{"formula": "Co₃YPu₄", "sg": "I4/mcm, tetragonal", "xc": "SevenNet-0 (machine-learned potential)", "remark": "doubtful: it relaxed to a cell whose proportions differ from the given one's by over 8%", "volume [Å3/atom]": 20.4}
{"formula": "Ni₆CoFe", "sg": "Cmcm, orthorhombic", "case": "-0.5% (010) biaxial strain", "xc": "r²SCAN", "volume [Å3/atom]": 10.7}
{"formula": "Al₂CuCoRu₂Ti₂", "sg": "P4̄m2, tetragonal", "case": "ordered, space group P4̄m2, 33% unlike pairs", "xc": "PBEsol", "calculated E_g [eV]": 0.00}
{"formula": "Al₈Cu₂Ni₂W₃Ru", "sg": "Fmmm, orthorhombic", "xc": "PBEsol", "bulk elastic modulus [GPa]": 170}
{"formula": "CoRu2Pd", "sg": "P4/mmm", "xc": "r²SCAN", "calculated E_g [eV]": 0.00}
{"formula": "HfW4Si3C8", "sg": "P3m1", "xc": "r²SCAN", "E_form [eV/atom]": 0.24}
{"formula": "Ni₄Co", "sg": "Immm, orthorhombic", "xc": "r²SCAN", "near-Fermi-level density of states (DOS, window half-width ≈ 0.2 eV) [states/eV per atom]": 1.090, "spin polarization P close to the Fermi level [%]": -74.70, "highest spin magnetic moment among all atomic sites [Bohr magnetons]": 1.955}
{"formula": "Cu₄MgCaO₆", "sg": "Pmm2, orthorhombic", "xc": "PBEsol", "calculated E_g [eV]": 0.00}